Calculated properties

At the DFT (PBEsol) level, orthorhombic Sc₂GeO₅ [Cmc2₁, #36] (remark: doubtful) shows a hole effective mass mh* harmonically averaged over directions of 1.670 mₑ.

At the vdW-DF2 level, cubic Li₆AsO₅I [F4̄3m, #216] (remark: doubtful) shows a hole effective mass mh* harmonically averaged over directions of 3.041 mₑ.

At the r2SCAN+D3(BJ) level, rhombohedral GaBP₂ [R3m, #160] shows a hole effective mass mh* harmonically averaged over directions of 0.260 mₑ.

According to DFT (PBEsol), rhombohedral Al₄CdAs₄S [R3m, #160] has a hole effective mass mh* harmonically averaged over directions of 0.278 mₑ, a modulus of rigidity (Hill average) of 34.43 GPa, a polycrystalline Young's modulus (Hill) of 88.71 GPa, a c11 of 122.5 GPa and a c12 of 45.71 GPa.

At the r2SCAN+D3(BJ)-ATM level, monoclinic TiZrBr₈ [P2, #3] (remark: doubtful) shows a hole effective mass mh* harmonically averaged over directions of 1.310 mₑ.

At the r2SCAN+D3(BJ) level, tetragonal AgRbSi₂ [P4/mmm, #123] shows a hole effective mass mh* harmonically averaged over directions of 0.604 mₑ.

According to SG4, orthorhombic Hf₂PbBaO₆ [Imm2, #44] has a hole effective mass mh* harmonically averaged over directions of 1.110 mₑ.

According to LDA (VWN), rhombohedral SnCsSb [R3m, #160] (remark: doubtful: the gap is so narrow that the bands may be inverted) has a hole effective mass mh* harmonically averaged over directions of 0.168 mₑ.

At the r2SCAN meta-GGA level, FrAu3S2 [P-3m1] shows a hole effective mass mh* harmonically averaged over directions of 0.655 mₑ.

At the TM level, MgHgO2 [R-3m] shows a hole effective mass mh* harmonically averaged over directions of 1.303 mₑ.

At the DFT (PBEsol) level, monoclinic Be₂Li₃NaTe₄ [Cm, #8] shows a hole effective mass mh* harmonically averaged over directions of 0.440 mₑ, a modulus of rigidity (Hill average) of 11.94 GPa, a polycrystalline Young's modulus (Hill) of 31.33 GPa, a maximum zone-centre vibrational frequency of the computational cell of 446.6 cm-1, a Hill-averaged Poisson ratio of 0.312 and a longitudinal wave velocity of the polycrystalline aggregate of 3.206 km s⁻¹.

At the DFT-LDA level, monoclinic HgCdMgTe₃ [Cm, #8] shows a hole effective mass mh* harmonically averaged over directions of 0.154 mₑ.

According to r2SCAN meta-GGA, tetragonal AuCs₂Br [P4/mmm, #123] has a hole effective mass mh* harmonically averaged over directions of 0.610 mₑ.

According to WC, triclinic Cu₂MgSiS₂TeSe [P1, #1] (remark: doubtful) has a hole effective mass mh* harmonically averaged over directions of 0.469 mₑ.

According to DFT (PBEsol), cubic FeNbP [F4̄3m, #216] has a hole effective mass mh* harmonically averaged over directions of 0.881 mₑ, a modulus of rigidity (Hill average) of 113.5 GPa, a polycrystalline Young's modulus (Hill) of 292.3 GPa, a c11 of 383.1 GPa and a c12 of 153.1 GPa.

According to vdW-DF-cx, tetragonal LaAs₂O₄Br [P4/mmm, #123] (remark: doubtful: the gap is so narrow that the bands may be inverted) has a hole effective mass mh* harmonically averaged over directions of 0.972 mₑ.

According to DFT (PBEsol), MgZn7S6Se2 [P3m1] has a hole effective mass mh* harmonically averaged over directions of 0.397 mₑ, a modulus of rigidity (Hill average) of 29.62 GPa, a polycrystalline Young's modulus (Hill) of 78.08 GPa, a c11 of 114.4 GPa and a c12 of 54.98 GPa.

At the rVV10 level, orthorhombic SbAsS₂F₂ [Pmn2₁, #31] shows a hole effective mass mh* harmonically averaged over directions of 0.870 mₑ.

At the DFT (PBEsol) level, Rb2NaInI3Cl [Pm] shows a hole effective mass mh* harmonically averaged over directions of 1.003 mₑ and a maximum zone-centre vibrational frequency of the computational cell of 148.3 cm-1.

According to r2SCAN+rVV10, Ir2RhP3I5Cl [Cm] (remark: doubtful: the gap is so narrow that the bands may be inverted) has a hole effective mass mh* harmonically averaged over directions of 0.566 mₑ.

At the mTASK level, rhombohedral copper(I) nitrate [R3̄c, #167] shows a hole effective mass mh* harmonically averaged over directions of 3.309 mₑ.

According to r2SCAN meta-GGA, monoclinic KRbSb₂F₈ [C2, #5] (remark: doubtful) has a hole effective mass mh* harmonically averaged over directions of 4.752 mₑ.

According to N12, rhombohedral RaB₂H₆ [R3m, #160] has a hole effective mass mh* harmonically averaged over directions of 1.303 mₑ.

According to vdW-DF-cx, hexagonal NaCsTe [P6̄m2, #187] has a hole effective mass mh* harmonically averaged over directions of 0.645 mₑ.

At the DFT-LDA level, hexagonal ZrLiNO [P6̄m2, #187] shows a hole effective mass mh* harmonically averaged over directions of 1.197 mₑ, a modulus of rigidity (Hill average) of 66.34 GPa, a polycrystalline Young's modulus (Hill) of 176.9 GPa, a c11 of 234.2 GPa and a c12 of 187.0 GPa.

According to TASK, cubic PbSrBa [F4̄3m, #216] has a hole effective mass mh* harmonically averaged over directions of 0.736 mₑ.

According to DFT-LDA, triclinic Hg₆SeS₅ [P1, #1] has a hole effective mass mh* harmonically averaged over directions of 0.900 mₑ and a formation energy referenced to the P3221 phases of HgSe and HgS of 3.319 meV/atom.

At the HLE17 level, monoclinic BaAs₂Sb [C2/m, #12] shows a hole effective mass mh* harmonically averaged over directions of 1.071 mₑ.

According to r2SCAN+D3(BJ), rhombohedral As₂SSe₂ [R3̄m, #166] has a hole effective mass mh* harmonically averaged over directions of 0.449 mₑ.

At the SOGGA level, IrInS [Pmn21] shows a hole effective mass mh* harmonically averaged over directions of 0.592 mₑ, a modulus of rigidity (Hill average) of 73.46 GPa, a polycrystalline Young's modulus (Hill) of 187.6 GPa, a Hill-averaged Poisson ratio of 0.277 and a longitudinal wave velocity of the polycrystalline aggregate of 4.750 km s⁻¹.

According to r2SCAN meta-GGA, rhombohedral PbSn₄SeTe₄ [R3m, #160] (remark: doubtful) has a hole effective mass mh* harmonically averaged over directions of 0.088 mₑ.

According to HSE06 hybrid DFT, rhombohedral Cd₄RbP₂Sb [R3̄m, #166] (remark: doubtful: the gap is so narrow that the bands may be inverted) has a hole effective mass mh* harmonically averaged over directions of 0.119 mₑ.